formula & system & theory & remark & result \\
\hline
bare (111) face of copper & reaction RuO4 → RuO3* + O* at a full inhibitor layer of acetylacetone (enol) (bound by Hacac → C5H7O2* + ½ H2; 2.7 per nm²), 1.48 nm² cell, gas at 10 Pa & transition-state theory on r2SCAN+rVV10 & not checked against measurements; the inhibitors move aside, over an unknown barrier; the product can fall back, so it assumes a further step that takes 1 s; with estimated vibrations & log10(net TOF / s⁻¹) at 150 °C, without competing reactions -5.2; log10(net TOF / s⁻¹) at 250 °C, without competing reactions -4.1; log10(net TOF / s⁻¹) at 350 °C, without competing reactions -3.3 \\
a-SiO2 (4.1 OH/nm²) & reaction C8H11O2Si* + H* → C6H6 + C2H6O2Si* at a full inhibitor layer of trimethoxy(phenyl)silane (bound by SiPh(OMe)3 + H* → SiC8H11O2* + CH4O; 2.1 per nm²), 1.45 nm² cell & transition-state theory on HSE06-D3(BJ)//r2SCAN+rVV10 & r2SCAN+rVV10 missed its lab check on layers' densities and losses; one patch of a glass that a learned potential made; the slab has a lower form & log10(net TOF / s⁻¹) at 150 °C, without competing reactions -10.4; log10(net TOF / s⁻¹) at 250 °C, without competing reactions -6.0; log10(net TOF / s⁻¹) at 350 °C, without competing reactions -3.1; log10(net TOF / s⁻¹) at 450 °C, without competing reactions -0.9 \\
bare W(110) & reaction [CH3O3S]* + MoCl5 → Cl* + [CH3O3S]MoCl4* at a full inhibitor layer of methanesulfonic acid (bound by MeSO3H → CH3SO3* + ½ H2; 6.1 per nm²), less one molecule per cell,, 1.48 nm² cell, gas at 10 Pa & transition-state theory on r2SCAN+rVV10 & not checked against measurements; the product can fall back, so it assumes a further step that takes 1 s; the reference layer relaxed to a lower form; with estimated vibrations & log10(net TOF / s⁻¹) at 250 °C, without competing reactions -15.8; log10(net TOF / s⁻¹) at 400 °C, without competing reactions -12.1; log10(net TOF / s⁻¹) at 550 °C, without competing reactions -10.4 \\
amorphous Si3N4 with 4.3 NH2 and 4.3 NH per nm² & reaction Ru(C6H6)(chd) → Ru(C6H6)* + chd (Ru(C6H6)(chd) = (benzene)(1,3-cyclohexadiene)ruthenium) at a full inhibitor layer of acetylacetone (enol) (bound by Hacac + NH2* → C5H7O2* + NH3; 3.4 per nm²), less one molecule per cell,, 1.16 nm² cell, gas at 10 Pa & transition-state theory on r2SCAN+rVV10 & not checked against measurements; a spectator ligand has slipped on or left its metal; from a constrained structure, not a true saddle; its edge-sharing tetrahedra may be unusually reactive; one patch of a glass that a learned potential made; the slab has a lower form; the true top may be higher; with estimated vibrations & log10(net TOF / s⁻¹) at 150 °C, without competing reactions -35.9; log10(net TOF / s⁻¹) at 250 °C, without competing reactions -29.2; log10(net TOF / s⁻¹) at 350 °C, without competing reactions -24.6 \\
bare TiSi2 (C54) (001) & reaction Mo(MeCp)(CO)2(NO) → Mo(MeCp)(CO)2* + NO* (Mo(MeCp)(CO)2(NO) = dicarbonyl(methylcyclopentadienyl)(nitrosyl)molybdenum), 1.57 nm² cell, gas at 10 Pa & transition-state theory on r2SCAN+rVV10 & this method missed its lab check on sticking probabilities; from a constrained structure, not a true saddle; the adsorbed molecule has a nearly broken bond; the slab has a lower form; with estimated vibrations & log10(net TOF / s⁻¹) at 150 °C, without competing reactions 4.2; log10(net TOF / s⁻¹) at 250 °C, without competing reactions 4.2; log10(net TOF / s⁻¹) at 350 °C, without competing reactions 4.1; log10(net TOF / s⁻¹) at 450 °C, without competing reactions 4.1 \\
a-HfO2 (6.7 OH/nm²) & reaction O-H* + Ru(tmm)(CO)3 → O-Ru(CO)3(tmm·H)* (Ru(tmm)(CO)3 = tricarbonyl(trimethylenemethane)ruthenium) at a full inhibitor layer of aniline (bound by aniline + OH* → C6H6N* + H2O; 4.2 per nm²), less one molecule per cell,, 1.19 nm² cell, gas at 10 Pa & transition-state theory on r2SCAN+rVV10 & not checked against measurements; one patch of a glass that a learned potential made; the product can fall back, so it assumes a further step that takes 1 s; with estimated vibrations & log10(net TOF / s⁻¹) at 150 °C, without competing reactions -31.3; log10(net TOF / s⁻¹) at 250 °C, without competing reactions -26.5; log10(net TOF / s⁻¹) at 350 °C, without competing reactions -24.5 \\
a-Al2O3 (7.2 OH/nm²) & reaction Mo(CO)6 → Mo(CO)5* + CO at a full inhibitor layer of 1-octanethiol (bound by OctSH + OH* → C8H17S* + H2O; 4.5 per nm²), less one molecule per cell,, 1.11 nm² cell, gas at 10 Pa & transition-state theory on ωB97M-V//r2SCAN+rVV10 & not checked against measurements; from a constrained structure, not a true saddle; one patch of a glass that a learned potential made; the final products' energy is unknown; the slab has a lower form; with estimated vibrations & log10(net TOF / s⁻¹) at 150 °C, without competing reactions -49.3; log10(net TOF / s⁻¹) at 250 °C, without competing reactions -40.0; log10(net TOF / s⁻¹) at 350 °C, without competing reactions -33.6 \\
bare (0001) face of ruthenium & reaction HfCpCl3 → C5H4Cl3Hf* + H* (by C-H scission; HfCpCl3 = trichloro(cyclopentadienyl)hafnium) at a full inhibitor layer of acetic acid (bound by AcOH → C2H3O2* + ½ H2; 7.6 per nm²), 1.57 nm² cell, gas at 10 Pa & transition-state theory on rev-vdW-DF2//r2SCAN+rVV10 & not checked against measurements; a surface atom is drawn up, over an unknown barrier; from a constrained structure, not a true saddle; the final products' energy is unknown; the inhibitors move aside, over an unknown barrier; with estimated vibrations & log10(net TOF / s⁻¹) at 150 °C, without competing reactions -75.4; log10(net TOF / s⁻¹) at 250 °C, without competing reactions -61.4; log10(net TOF / s⁻¹) at 350 °C, without competing reactions -51.8 \\
bare (110) face of molybdenum & reaction [C4H9S]* + Mo(PhEt)2 → [C4H9S]Mo(PhEt)* + PhEt (Mo(PhEt)2 = bis(ethylbenzene)molybdenum) at a full inhibitor layer of butanethiol (bound by BuSH → C4H9S* + ½ H2; 5.9 per nm²), less one molecule per cell,, 1.54 nm² cell, gas at 10 Pa & transition-state theory on rev-vdW-DF2//r2SCAN+rVV10 & not checked against measurements; a structure isn't fully relaxed; from a constrained structure, not a true saddle; its electronic state is in doubt; the final products' energy is unknown; with estimated vibrations & log10(net TOF / s⁻¹) at 150 °C, without competing reactions -60.9; log10(net TOF / s⁻¹) at 250 °C, without competing reactions -49.7; log10(net TOF / s⁻¹) at 350 °C, without competing reactions -42.0 \\
a-TiO2 (4.1 OH/nm²) & reaction [C2H3O2]* + TiCl4 → Cl* + [C2H3O2]TiCl3* at a full inhibitor layer of acetic acid (bound by AcOH + OH* → C2H3O2* + H2O; 4.1 per nm²), less one molecule per cell,, 1.46 nm² cell, gas at 10 Pa & transition-state theory on r2SCAN+rVV10 & not checked against measurements; one patch of a glass that a learned potential made; the product can fall back, so it assumes a further step that takes 1 s; with estimated vibrations & log10(net TOF / s⁻¹) at 150 °C, without competing reactions -4.6; log10(net TOF / s⁻¹) at 250 °C, without competing reactions -6.2; log10(net TOF / s⁻¹) at 350 °C, without competing reactions -7.4 \\
a-Ta2O5 (4.7 OH/nm²) & reaction [C4H9O3P]H* + Ru(EtCp)2 → [C4H9O3P]Ru(EtCp)* + EtCpH (Ru(EtCp)2 = bis(ethylcyclopentadienyl)ruthenium) at a full inhibitor layer of butylphosphonic acid (bound by BuPO3H2 + OH* → PC4H10O3* + H2O; 4.7 per nm²), less one molecule per cell,, 1.27 nm² cell, gas at 10 Pa & transition-state theory on ωB97M-V//r2SCAN+rVV10 & not checked against measurements; from a constrained structure, not a true saddle; one patch of a glass that a learned potential made; the reference layer relaxed to a lower form; the separated products may be too high; the slab has a lower form; with estimated vibrations & log10(net TOF / s⁻¹) at 150 °C, without competing reactions -17.3; log10(net TOF / s⁻¹) at 250 °C, without competing reactions -13.2; log10(net TOF / s⁻¹) at 350 °C, without competing reactions -10.4 \\
clean TiN(100) surface & reaction Mo(PhEt)2 → Mo(PhEt)* + PhEt* (Mo(PhEt)2 = bis(ethylbenzene)molybdenum) at a full inhibitor layer of butylphosphonic acid (bound by BuPO3H2 → PC4H10O3* + ½ H2; 5.6 per nm²), less one molecule per cell,, 1.78 nm² cell, gas at 10 Pa & transition-state theory on r2SCAN+rVV10 & not checked against measurements; a structure isn't fully relaxed; a surface atom is drawn up, over an unknown barrier; from a constrained structure, not a true saddle; its electronic state is in doubt; the final products' energy is unknown; the top may be a constrained point on the way into the layer; with estimated vibrations & log10(net TOF / s⁻¹) at 150 °C, without competing reactions -93.1; log10(net TOF / s⁻¹) at 250 °C, without competing reactions -75.7; log10(net TOF / s⁻¹) at 350 °C, without competing reactions -63.8 \\